Formula	System	Theory	Remark	Result
amorphous SiO<sub>2</sub> with a surface OH concentration of 4.1 × 10¹⁴ cm⁻²	etch step (*O)Si(OH)3 + H2O(g) + H2O(g) → *OH + H2O(g) + Si(OH)4(g) (H2O breaking the last Si-O back bond, with a second H2O as the proton's relay; once the site has reacted with 2 H2O), Si site, reactant r(Si-O) = 1.61, 1.61, 1.63, 1.65 Å, rupture of the 1.63 Å bond, A<sub>cell</sub> = 1.45 nm²	r2SCAN+rVV10	one patch of a glass that a learned potential made; one site of one small amorphous model; the surface is metastable, as it has a lower form	calculated electronic band gap of the thin slab prior to the step, with surface states included 6.22 eV; calculated transition-state bandgap of the thin slab with surface states 5.17 eV; calculated electronic band gap of the thin slab model at the end of the step, including surface states, with any evolved gas removed 6.44 eV
hydrogen-terminated silicon (111) with one Si-H bond per top-layer atom	etch step (*Si)3Si• + COF2(g) → (*Si)3SiF + COF(g) (the dangling bond taking F from COF2), 1.15 nm² surface cell	HSE06-D3(BJ)//r2SCAN+rVV10	its k-points omit Γ, so the gap may be too wide	calculated electronic band gap of the thin slab prior to the step, with surface states included 1.50 eV; position of the slab's highest filled level prior to reaction, with the vacuum level set to zero -5.30 eV; E<sub>LUMO</sub> − E<sub>vac</sub> of the slab before reaction -3.79 eV; calculated transition-state bandgap of the thin slab with surface states 0.97 eV; calculated electronic band gap of the thin slab model at the end of the step, including surface states, with any evolved gas removed 1.84 eV; vacuum-aligned highest occupied level of the product slab, free of gaseous products -5.50 eV
β-Si<sub>3</sub>N<sub>4</sub>(0001) with a mixed termination of 6.0 NH<sub>2</sub> nm⁻² and 6.0 NH nm⁻²	etch step (*N)2(*NH)Sn(NH2) + HCl(g) → (*N)2(*NH)SnCl + NH3(g) (HCl replacing NH2; Sn in place of the reacting Si atom), 1.50 nm² surface cell	HSE06-D3(BJ)//r2SCAN+rVV10	-	calculated electronic band gap of the thin slab prior to the step, with surface states included 4.05 eV; position of the slab's highest filled level prior to reaction, with the vacuum level set to zero -4.85 eV; E<sub>LUMO</sub> − E<sub>vac</sub> of the slab before reaction -0.80 eV; calculated electronic band gap of the thin slab model at the end of the step, including surface states, with any evolved gas removed 4.11 eV; vacuum-aligned highest occupied level of the product slab, free of gaseous products -5.20 eV; E<sub>LUMO</sub> − E<sub>vac</sub> of the slab (after the step, any gaseous product desorbed) -1.09 eV
germanium (100) surface in the 2×1 reconstruction with one hydrogen atom at each end of every dimer	etch step (*Ge)2(*GeH)GeF + H2O(g) → (*Ge)2GeF(OH) + *GeH2 (H2O breaking the Ge-Ge dimer bond), 1.28 nm² surface cell	HSE06-D3(BJ)//r2SCAN+rVV10	its k-points omit Γ, so the gap may be too wide	calculated electronic band gap of the thin slab prior to the step, with surface states included 1.75 eV; position of the slab's highest filled level prior to reaction, with the vacuum level set to zero -5.41 eV; E<sub>LUMO</sub> − E<sub>vac</sub> of the slab before reaction -3.66 eV; calculated transition-state bandgap of the thin slab with surface states 1.78 eV; calculated post-reaction thin-slab bandgap (products adsorbed, surface states included) 1.83 eV
otherwise clean Si(001)-2×1, with its top layer of Ge	reaction CH(CH3)2* → H* + C3H6(g) (β-hydride elimination; the group's β H atom goes to a surface Ge atom that is two bonds from its site) at the two atoms of one dimer (Ge-CH(CH3)2 and Ge-H), 2.36 nm² supercell	HSE06-D3(BJ)//r2SCAN+rVV10	a state with two lone dangling bonds may have a lower, spin-polarized form; its k-points omit Γ, so the gap may be too wide	calculated gap between the highest occupied and lowest unoccupied levels of the reacted thin slab (surface states included, any gaseous product removed) 1.15 eV; vacuum-aligned highest occupied eigenvalue of the slab in the final state without any gas-phase product -5.34 eV; E<sub>LUMO</sub> of the reacted slab vs. vacuum (any gas-phase product removed) -4.19 eV